DFT results

[r2SCAN+rVV10] Rb₂Mg₅As₄ (space group No. 63): formation energy from the elements = -0.83 eV per atom
[r2SCAN+rVV10] K₃H₂I (space group No. 164): formation energy from the elements = -0.72 eV per atom